We ran r²SCAN + spin-orbit coupling on holes in stannite-type SnCdCu2Te4 (remark: The undoped crystal's own electrons and holes change the coefficient by 10 μV/K or more up to 10¹⁹ per cm³ at 300 K, up to 10²⁰ at 600 K and up to 10²⁰ at 900 K, and the second set's often at heavier doping and lower temperature too. Those values, of which some even have their sign reversed, hang on the gap, and on giving electrons and holes the same relaxation time. r2SCAN usually makes a gap too narrow. HSE06 gives these bands a gap of 0.51 eV) and found that its highest power factor over relaxation time (300 K) is 4.7 ×10¹⁰ W/(m K² s), its highest power factor over relaxation time (600 K) is 17 ×10¹⁰ W/(m K² s) and its highest power factor over relaxation time (900 K) is 35 ×10¹⁰ W/(m K² s).
When holes in PdK2RbF5 in P4/mbm, #127 is calculated with r²SCAN + spin-orbit coupling (remark: The holes are so heavy that they may hop rather than move in bands, which the calculation assumes), the highest power factor over relaxation time (300 K) is 1.5 ×10¹⁰ W/(m K² s), the highest power factor over relaxation time (600 K) is 0.94 ×10¹⁰ W/(m K² s) and the highest power factor over relaxation time (900 K) is 0.77 ×10¹⁰ W/(m K² s).